At the r²SCAN+rVV10 level, the reaction O-Zr(NEtMe)3* + O3 → O-Zr(NEtMe)2(NMeCHMe-OOOH)* (oxidant's insertion; following O-H* + Zr(NEtMe)4 → O-Zr(NEtMe)3* + HNEtMe; the grafted Zr is bonded to one O and one OH of the surface) on silanol-terminated SiO2(101) in the α-cristobalite structure, αOH = 4.9 OH/nm² (single silanols only) (in-plane supercell area 1.63 nm²) shows a ZPE(TS) − ZPE(separated reactants) of -0.07 eV and a zero-point correction to ΔE_rxn, from the separated reactants to the product of 0.10 eV.
According to r²SCAN+rVV10, the reaction Ge-Se + NH3 → Ge-NH2 + H-Se of one molecule with one Ge-Se bond in GeSe (amorphous) (representative scissile bond of 2.4 Å, attacked Ge center 4-fold coordinated by Se, departing Se 2-fold by Ge with a bond angle of 98°) (remark: a learned potential made the glass; a higher saddle may lie on the way) has a ZPE correction to the TS energy (relative to the gas-phase molecule and the empty glass) of -0.05 eV.
At the r²SCAN+rVV10 level, the reaction P-O + CH3OH → P-OCH3 + H-O of one molecule with one P-O bond in borophosphosilicate glass (BPSG) with 3 B and 2 P atoms per 14 Si atoms (Si28B6P4O75 cell) (for one 1.56 Å P–O bond chosen for a low-energy transition state, attacked P bonded to 4 O, leaving O bonded to 1 P and 1 Si with a bond angle of 147°) (remark: the glass is a bond-switching model; the highest of 2 saddles; the H passes by way of another atom; a higher saddle may lie on the way) shows a ZPE correction to the TS energy (relative to the gas-phase molecule and the empty glass) of -0.05 eV.
At the r²SCAN+rVV10 level, the reaction Si-H + HCl → Si-Cl + H2 of one molecule with one Si-H bond in hydrogenated amorphous silicon, with 10% H (modelled as H12Si108) (at one 1.49 Å bond picked for a low transition state, with the attacked Si bonded to H at 1.49, Si at 2.40, Si at 2.44 and Si at 2.47 Å, and the leaving H to 1 Si) (remark: a learned potential made the glass; other bonds change too; some cells of the glass have a lower form; the highest of 2 saddles; a higher saddle may lie on the way) shows a ZPE correction to the TS energy (relative to the gas-phase molecule and the empty glass) of 0.01 eV.
At the r²SCAN+rVV10 level, the reaction Si-N + HCl → Si-Cl + H-N of one molecule with one Si-N bond in hydrogenated amorphous silicon carbonitride (SiCN:H) with 21% H (modelled as Si46N32C26H28) (at one 1.73 Å bond picked as typical, with the attacked Si bonded to 2 N and 2 C, and the leaving N to 3 Si at angles of 121° and 122° to the bond) (remark: the glass is a bond-switching model; this glass's gap and easiest reactions may be those of defects; the attacked bond doesn't fully break) shows a ZPE correction to the TS energy (relative to the gas-phase molecule and the empty glass) of -0.01 eV and a ΔE_ZPE for the reaction (starting from the free gas and the empty glass) of 0.15 eV.
At the r²SCAN+rVV10 level, the reaction Si-C + HCl → Si-Cl + H-C of one molecule with one Si-C bond in amorphous silicon oxycarbide with 9% C and no H (modelled as Si42C10O64) (at one 1.89 Å bond picked as typical, with the attacked Si bonded to 3 O and 1 C, and the leaving C to 4 Si at angles of 107°, 114° and 117° to the bond) (remark: the glass is a bond-switching model; rough, as the saddle's unstable mode wasn't resolved) shows a ZPE correction to the TS energy (relative to the gas-phase molecule and the empty glass) of 0.05 eV.
According to r²SCAN+rVV10, the reaction Si-O + HBr → Si-Br + H-O of one molecule with one Si-O bond in Hf2Si2O5N2 (amorphous) (one typical bond, r = 1.67 Å, θ(Si–O–Si) = 129°, nearest neighbors of attacked Si: 2 O and 2 N, of leaving O: 2 Si) (remark: a learned potential made the glass; other bonds change too; the highest of 2 saddles) has a ZPE correction to the TS energy (relative to the gas-phase molecule and the empty glass) of 0.02 eV.
According to r²SCAN+rVV10, the reaction Si-O + HBr → Si-Br + H-O of one molecule with one Si-O bond in low-k organosilicate glass (SiCOH) with a 1:3 CH3:Si ratio (Si30C10O55H30 supercell) (representative scissile bond of 1.61 Å, attacked Si center 4-fold coordinated by O, departing O 2-fold by Si with a bond angle of 138°) (remark: the glass is a bond-switching model; rough, as the saddle's unstable mode wasn't resolved) has a ZPE correction to the TS energy (relative to the gas-phase molecule and the empty glass) of 0.13 eV.
According to r²SCAN+rVV10, the reaction Si-O + NH3 → Si-NH2 + H-O of one molecule with one Si-O bond in ZrSiO4 (amorphous) (local environment of one typical 1.64 Å bond: 4 O around the attacked Si, 1 Si and 2 Zr around the leaving O, whose remaining bonds make 113° and 132° with that bond) (remark: a learned potential made the glass; other bonds change too; rough, as the saddle's unstable mode wasn't resolved) has a ZPE correction to the TS energy (relative to the gas-phase molecule and the empty glass) of 0.05 eV.
According to r²SCAN+rVV10, the etch step (*Ge)(*Si)(*SiCl)GeCl + Cl(g) → (*Si)(*SiCl)GeCl2 + *Ge• (Cl• breaking the Ge-Ge back bond) on Si0.5Ge0.5(100)-(2×1), with one Cl on each dimer atom (at a site where one Ge atom starts bonded to Cl at 2.16, Si at 2.41, Si at 2.47, Ge at 2.44 Å, 1.22 nm² cell) (remark: its electronic state is in doubt; one random arrangement of the alloy; other bonds change too; the saddle may be that of another motion; without the halogen atom's spin-orbit coupling) has a ΔZPE of the transition state relative to the separated reactants of 0.01 eV.
At the r²SCAN+rVV10 level, the reaction Zr-O + H2 → Zr-H + H-O of one molecule with one Zr-O bond in Zr2Al2O7 (amorphous) (at one representative 2.16 Å Zr–O bond, attacked Zr coordinated by 6 O, leaving O by 1 Al and 2 Zr at 117° and 125° to that bond) (remark: a learned potential made the glass; other bonds change too; the attacked bond doesn't fully break) shows a ZPE correction to the TS energy (relative to the gas-phase molecule and the empty glass) of 0.18 eV and a ΔE_ZPE for the reaction (starting from the free gas and the empty glass) of 0.26 eV.
According to r²SCAN+rVV10, the reaction AsH2C(CH3)3(g) → AsHC(CH3)3* + H* (dissociative adsorption) at the two atoms of one dimer (bare As and bare As) on clean GaAs(001)(2×4)-β2 (first-layer dimer, supercell area 2.55 nm²) has a ZPE(TS) − ZPE(separated reactants) of -0.07 eV and a zero-point correction to ΔE_rxn, from the separated reactants to the product of -0.02 eV.